Formula, Space group, System, Method, Result
InMgCa, "P4/nmm, #129", -, HSE06, electronic density of states near the Fermi level (within about 0.2 eV) 0.436 states/eV per atom
Sc2MgO, "R3m, #160", -, r2SCAN, "electronic density of states near the Fermi level (within about 0.2 eV) 0.733 states/eV per atom; Fermi velocity averaged over the Fermi surface 2.863 10⁵ m/s; direction-averaged ωp 3.604 eV; ab-plane unscreened plasma frequency 4.095 eV; unscreened plasma frequency along c 2.332 eV; bulk resistivity × MFP, directional mean 13.09 10⁻¹⁶ Ω m²"
delta-Ni2Al3, -, -, optB88-vdW, electronic density of states near the Fermi level (within about 0.2 eV) 0.266 states/eV per atom
InRuLi2, "F-43m, #216", -, LDA, electronic density of states near the Fermi level (within about 0.2 eV) 0.513 states/eV per atom; Fermi velocity averaged over the Fermi surface 4.454 10⁵ m/s; arithmetic mean of the Voigt and Reuss shear moduli 29.67 GPa; Hill Young's modulus EH 80.03 GPa; elastic constant C11 102.8 GPa; elastic constant C12 80.98 GPa
Ga2Fe2YC, "P4/mmm, #123", -3% biaxial strain in the (001) plane, r2SCAN, electronic density of states near the Fermi level (within about 0.2 eV) 0.488 states/eV per atom; strain energy 33.69 meV/atom; direction-averaged in-plane stress σip (positive for tension) -13.95 GPa
beta-Sn, I41/amd, "+2.4% biaxial strain in the (100) plane, other dimensions held", PBEsol+SOC, electronic density of states near the Fermi level (within about 0.2 eV) 0.512 states/eV per atom; Fermi velocity averaged over the Fermi surface 11.72 10⁵ m/s
Ba2GaSi, Amm2, -, LAK, electronic density of states near the Fermi level (within about 0.2 eV) 0.648 states/eV per atom; Fermi velocity averaged over the Fermi surface 2.530 10⁵ m/s
MoZrN, "P4/nmm, #129", "+1% uniaxial strain along [110], other dimensions held", HSE06, electronic density of states near the Fermi level (within about 0.2 eV) 0.335 states/eV per atom